## GaAs, C–Ga complex (C_As–Ga_As), in its lowest form at each charge
DD-r2SCAN results
remark: the spin is unsure
minimum principal component of the elastic dipole tensor, charge state -1, Fermi level at the valence band maximum (positive for expansion): -15.2 eV
intermediate principal value of the force dipole tensor (elastic dipole, positive for dilation of the crystal) in the -1 charge state, EF at the valence band top: -7.5 eV
elastic dipole tensor, max. principal value (q = -1, EF at VBM, > 0 for expansion): -4.5 eV

## unsupported (001) nanosheet comprising 6 cationic layers of m-HfO2 (P21/c), 2×1 cell, bare, doped with 1 Ta for Hf and 1 N for O per 53 Å² cell, dopants in the middle layers
r2SCAN on r2SCAN+rVV10 geometries results
remark: not checked against measurements
ΔE_sol for host + monoclinic TaON → doped host + monoclinic HfO2: 0.536 eV per Ta
magnitude of the change in the vacuum-level step ΔE_vac due to doping: 0.23 eV

## short-circuited W(110)/Hf0.5Zr0.5O2(001)/W(110) capacitor with a polar Pca2_1 film, 8 cation planes thick, ordered alloy, bcc W strained to fit the film, abrupt single-domain model, polarization counted from cubic fluorite, polarized from bottom to top, with one added H atom between cation planes 3 and 4 from the bottom, one per 79 Å², neutral cell, planes counted from the interface that the polarization points away from
r2SCAN+rVV10 results
remark: not checked against measurements
band shift ΔE in cation layer 1 (defective minus pristine, Fermi levels aligned): -0.11 eV
band shift ΔE in cation layer 2 (defective minus pristine, Fermi levels aligned): -0.29 eV
band shift ΔE in cation layer 3 (defective minus pristine, Fermi levels aligned): -0.43 eV
band shift ΔE in cation layer 4 (defective minus pristine, Fermi levels aligned): -0.40 eV
band shift ΔE in cation layer 5 (defective minus pristine, Fermi levels aligned): -0.31 eV
band shift ΔE in cation layer 6 (defective minus pristine, Fermi levels aligned): -0.21 eV

## AlI3* dissociating to AlI2* + I* on Al/Sc-terminated Al3Sc(111) at 2.5 Me-amd/nm², 2.03 nm² cell, Me-amd: N,N'-dimethylacetamidinate
RPBE//rev-vdW-DF2 results
ETS − E(gas-phase reactant): -0.11 eV

## the reaction BH2OC(CH3)(CHC(CH3)(O))* → BHOC(CH3)(CHC(CH3)(O))* + H* on Ir(100)
RPBE//rev-vdW-DF2 results
remark: not checked against measurements; a bond is so stretched that an adsorbate may be little more than its pieces; a lower, chelated state may have been missed
reaction energy with each species adsorbed separately: -0.52 eV

## Ge4Se3S [P-1], O on S's site, an ordered alloy
DD-RSH-CAM results
minimum O–Ge interatomic distance in charge state 0: 1.97 angstrom
Δr(O) from the lattice site, q = 0: 0.53 angstrom

## ferroelectric orthorhombic HfO2, F–H complex (F_O–H_i), charge -1, spin 1/2, on the O site with 3 Hf at a mean 2.10 Å, about C1 symmetry
PBEsol on HSE06 geometries results
remark: this charge is never the stable one; the electron may be partly the host's own
net unpaired spin on all fluorine atoms combined: 0.03 electrons
net unpaired spin on all hydrogen atoms combined: 0.07 electrons
net unpaired spin on all hafnium atoms combined: 0.58 electrons
net unpaired spin on all oxygen atoms combined: 0.30 electrons

## bare (111) surface of cubic bixbyite In2O3, I atom (in H2ISi; bonded to Si) of reacted SiH2I2 (split into H2ISi (on O) and I (on In)), coverage 0.56 per nm²
PBEsol ΔSCF on r2SCAN+rVV10 geometries results
remark: not checked against measurements; other products may be lower
I 3d5/2 core-electron binding energy shift (ΔCEBE) relative to I bound to Si in an isolated SiH2I2 molecule: -0.54 eV

## the reaction HCl* → Cl* + H* on Si-terminated Mo3Si(110) precovered with 8.9 Cl per nm², 1.35 nm² cell
harmonic transition-state theory on r2SCAN+rVV10//rev-vdW-DF2 results
remark: the same calculation in rev-vdW-DF2 missed its lab check on clean surfaces' barriers; the layer rearranges into a higher form than its reference, and a lower one may exist
log10 k_fwd (s⁻¹) at 200 °C: -1.7
log10 k_fwd (s⁻¹) at 300 °C: 0.5
log10 k_fwd (s⁻¹) at 400 °C: 2.1
log10 of the reverse rate constant in s⁻¹ at 300 °C, per site at unit coverages: 2.6
base-10 logarithm of the reaction probability per incident gas molecule at 300 °C, if not blocked by the layer: -11.0

## amorphous phase of GeS2, reaction Ge-S + H2 → Ge-H + H-S of one molecule with one Ge-S bond, at one 2.25 Å bond picked for a low transition state, with the attacked Ge bonded to 4 S, and the leaving S to 2 Ge at an angle of 104° to the bond
PBE0-D3(BJ) on r2SCAN+rVV10 geometries results
remark: a learned potential made the glass; the highest of 2 saddles; a higher saddle may lie on the way
calculated Γ-point band gap of the cell at the transition state: 2.68 eV

## adsorbed CCHCHCC on IrAl(110) (mixed Al/Ir termination, Al precoverage 15.6 nm⁻²), 1.02 nm² cell
rev-vdW-DF2 results
remark: this method missed its lab check on clean surfaces; the surface itself rearranges
ΔEf [CH4(g)/H2(g) reference]: 6.83 eV
change in E_ads with respect to the pristine surface (positive = less strongly bound): -0.12 eV

## Si-O bond cleavage in Si(OH)2-O of ring Si(OH)2O(SiH2O)4 by HF2⁻ in water (SiO2 cluster model), 3 further explicit waters, etchant at 1 mol/L, associative path
ωB97M-V/SMD//B3LYP-D4 results
remark: this method missed its lab check
ΔG of the adduct intermediate with respect to the separate reactants at 25 °C: 15.6 kJ/mol

## bare anatase TiO2(101), surface Ti atom (bonded to 5 O, and to C of the adsorbate; 0.7 Å below the adsorbate-free surface's top heavy atom; one of 2 alike) beside intact adsorbed MgCp2, coverage 0.86 per nm²
PBEsol ΔSCF on r2SCAN+rVV10 geometries results
remark: its lab check passed, but had no case like this; partly dissociated, with a bond stretched by over 18%; less sure, as electrons probably drifted into a level that the hole pulls down; less sure for a transition metal in a compound
Ti 2p3/2 BE shift from the substrate signal: -0.34 eV

## gas-phase protolytic ligand exchange between ScBr3 and (CH3)2NNH2 forming Sc(CH3N(CH3)NH)Br2 and HBr
collision-limit rate theory on ωB97M-V//ωB97X-D3(BJ) results
remark: this method missed its lab check on rates; no saddle was found, and the real rate may be far lower; the pair may be trapped as a complex
log₁₀ of an upper limit to the reaction efficiency per collision at 100 °C in the high-pressure limit: -2.0
log₁₀ of an upper limit to the reaction efficiency per collision at 200 °C in the high-pressure limit: -1.8
log₁₀ of an upper limit to the reaction efficiency per collision at 300 °C in the high-pressure limit: -1.7
log₁₀ of an upper limit to the reaction efficiency per collision at 400 °C in the high-pressure limit: -1.6

## zinc blende Al0.67Sc0.33N with Zn on 2.08% of the cation sites and O on 2.08% of the anion sites, stress-free, one quasi-random Al31Sc16ZnN47O cell
r2SCAN+rVV10 results
remark: not checked against measurements
a-axis lattice constant: 4.534 angstrom

## isolated Na atom on suspended defect-free single-layer 2H-WSe2, strained 2% biaxially in tension
RPBE on r2SCAN+rVV10 geometries results
remark: the same calculation in r2SCAN+rVV10 missed its lab check
E_ads at the most favorable site, referenced to the isolated atom, positive for binding: 0.43 eV
ETS (through-sheet penetration, free atom = 0): 4.72 eV